Computed values

When LiGeBO$_4$ (I-4) is calculated with r2SCAN, the net Bader charge of oxygen is -1.46 e.